Calculated properties

Calculations on CrK2H2F8 (space group No. 14) with r²SCAN+U yield a hydrostatic pressure coefficient of the energy gap of -5.2 meV/GPa, a theoretical band-gap deformation potential dE_g/d ln V of 0.10 eV, a theoretical slope of the minimum direct gap vs. ln(V/V_0) of 0.10 eV, a log-log slope of magnetic moment versus volume of 0.02 and a bulk modulus under hydrostatic loading of 18.4 GPa.